Rb<sub>2</sub>Ag<sub>2</sub>ZrSe<sub>2</sub>Te<sub>2</sub> (No. 5), neutral Se-on-Ag antisite (SeAg) (site 2 of 2), 36-atom cell
functional: r2SCAN meta-GGA
avg. 1NN radial relaxation around the defect (+ outward, − inward): 0.295 angstrom
maximum displacement of a host atom from its unrelaxed position: 0.429 angstrom